DFT results

Compound  Case  Theory  Remark  Result
low quartz (silica)  gallium substituting for silicon, best-case growth conditions for incorporation, μ_Ga = -3.57 eV and μ_Si = -6.86 eV with the elemental standard states as zero  r2SCAN with HSE06 band edges  not converged with the cell's size; an unsure finite-size correction; not checked against measurements  formation energy with Fermi level at valence band top (charge -3) 20.50 eV
Si,C-codoped wurtzite AlN with 4.17% of the cation sites occupied by Si and 4.17% of the anion sites by C  fully relaxed, single Al46Si2C2N46 SQS  r2SCAN+rVV10  this method missed its lab check  electromechanical coupling kt² 6.7 %
amorphous HfO2 with 6.7 OH per nm²  reaction [C4H4N]* + HfCl4 → Cl* + [C4H4N]HfCl3 at a full inhibitor layer of pyrrole (bound by pyrrole + OH* → C4H4N* + H2O; 3.3 per nm²), 1.19 nm² cell  optB88-vdW//r2SCAN+rVV10  not checked against measurements; in the adsorbed product the ligand only bridges to the surface; one patch of a glass that a learned potential made; other bonds change too  reaction energy (from the separated reactants to the adsorbed products) -0.91 eV
In-Ga-Zn oxide (amorphous, 10:1:1 metal atomic ratio)  O atom (neighbours In at 2.11 Å (which has 6 O), In at 2.12 Å (6 O), In at 2.14 Å (5 O), In at 2.32 Å (6 O); 3.54 Å from the defect) at an O vacancy (charge +2; the missing O was bonded to 3 In; nearest metals In at 1.9 Å, In at 2.2 Å, In at 2.6 Å, In at 3.5 Å and In at 3.7 Å), 1 eV smearing, energy calibration from the experimental ZnO peak position  r2SCAN with half a core hole  such values missed their lab check; a learned potential made the glass; the structure isn't a minimum in HSE06; includes a lasting rearrangement of the glass  onset of the O K-edge absorption (where the cross-section reaches 0.25 Mb) 531.60 eV; centroid of the O K-edge absorption (over 528 to 548 eV) 538.58 eV; peak energy of the O K-edge absorption (1st of 2 peaks) 533.7 eV; peak energy of the O K-edge absorption (2nd of 2 peaks) 539.0 eV